Calculated properties

monoclinic HfO2 with a fluorinated (001) face carrying bridging fluorine at an areal density of 7.6 nm⁻², F atom (bonded to 2 Hf of the surface) of reacted F2 (split into 2 × F (on Hf)), at a coverage of 0.95/nm² / r²SCAN ΔSCF on r²SCAN+rVV10 geometries (remark: its lab check passed, but had no case like this; one of several forms of this termination; the surface is metastable, as it has a lower form; other products may be lower) / BE(F 1s) relative to E_vac of the surface prior to adsorption (single-line experimental calibration): 691.15 eV